DFT results

Sr3Ta2O2N4 (space group #139) by r2SCAN meta-GGA → size of the O NMR quadrupolar coupling CQ 0.278 MHz, highest ν_NQR(O) 0.083 MHz, Vzz(N) 2.90 ×10²¹ V/m², asymmetry parameter η of the N EFG tensor 0.32, size of the N NMR quadrupolar coupling CQ 1.43 MHz, highest ν_NQR(N) 1.19 MHz
Ba2Pd4ZnSn3 (space group #115) by r2SCAN meta-GGA → size of the Zn NMR quadrupolar coupling CQ 13.2 MHz, highest ν_NQR(Zn) 3.96 MHz
NiRhBO5 (space group P-1) by r2SCAN+U → size of the B NMR quadrupolar coupling CQ 0.182 MHz, highest ν_NQR(B) 0.098 MHz
Ti8PdSi2Bi4 (space group #121) by r2SCAN meta-GGA → size of the Pd NMR quadrupolar coupling CQ 2.46 MHz, highest ν_NQR(Pd) 0.738 MHz, Vzz(Si) 3.44 ×10²¹ V/m², asymmetry parameter η of the Si EFG tensor 0.18, Vzz(Bi) -15.2 ×10²¹ V/m², asymmetry parameter η of the Bi EFG tensor 0.89
CaTiSb(PO4)3 (space group #161) by r2SCAN meta-GGA → size of the Ti NMR quadrupolar coupling CQ 4.54 MHz, highest ν_NQR(Ti) 0.973 MHz, Vzz(Sb) -40.1 ×10²¹ V/m², asymmetry parameter η of the Sb EFG tensor 0.00, size of the Sb NMR quadrupolar coupling CQ 527 MHz, highest ν_NQR(Sb) 158 MHz
SrZrGe2O7 (space group #5) by r2SCAN meta-GGA → size of the Zr NMR quadrupolar coupling CQ 29.5 MHz, highest ν_NQR(Zr) 8.75 MHz, Vzz(Ge) 6.17 ×10²¹ V/m², asymmetry parameter η of the Ge EFG tensor 0.86, size of the Ge NMR quadrupolar coupling CQ 29.3 MHz, highest ν_NQR(Ge) 4.57 MHz
HgAlIO6 (space group #163) by r2SCAN meta-GGA → size of the I NMR quadrupolar coupling CQ 44.8 MHz, highest ν_NQR(I) 13.4 MHz, Vzz(O) 13.7 ×10²¹ V/m², asymmetry parameter η of the O EFG tensor 0.53, size of the O NMR quadrupolar coupling CQ 8.50 MHz, highest ν_NQR(O) 2.43 MHz
C13H10FNO (space group #2) by r2SCAN+rVV10 → size of the N NMR quadrupolar coupling CQ 3.64 MHz, highest ν_NQR(N) 2.97 MHz, Vzz(F) 27.2 ×10²¹ V/m², asymmetry parameter η of the F EFG tensor 0.15
NiAu2ScO6 (space group #15) by r2SCAN+U → size of the Sc NMR quadrupolar coupling CQ 35.6 MHz, highest ν_NQR(Sc) 7.33 MHz
Ca2Yb(BO3)2 (space group #12) by r2SCAN meta-GGA → size of the B NMR quadrupolar coupling CQ 2.56 MHz, highest ν_NQR(B) 1.29 MHz
C20H8Br2O2 (space group #14) by r2SCAN+rVV10 → size of the Br NMR quadrupolar coupling CQ 550 MHz, highest ν_NQR(Br) 275 MHz
Mg2Ir3Zn (space group P63/mmc) by r2SCAN meta-GGA → size of the Zn NMR quadrupolar coupling CQ 26.3 MHz, highest ν_NQR(Zn) 7.88 MHz
Pd5In2Sb (space group I4/mmm) by r2SCAN meta-GGA → size of the Sb NMR quadrupolar coupling CQ 75.0 MHz, highest ν_NQR(Sb) 22.5 MHz
YPt7Sn2Ge2 (space group #139) by r2SCAN meta-GGA → size of the Ge NMR quadrupolar coupling CQ 41.8 MHz, highest ν_NQR(Ge) 6.97 MHz
K2Sc2PaS6 (space group #12) by r2SCAN+rVV10 → size of the Sc NMR quadrupolar coupling CQ 2.82 MHz, highest ν_NQR(Sc) 0.596 MHz
Na2NiPuO6 (space group P21/c) by r2SCAN+U → size of the Ni NMR quadrupolar coupling CQ 7.30 MHz, highest ν_NQR(Ni) 3.76 MHz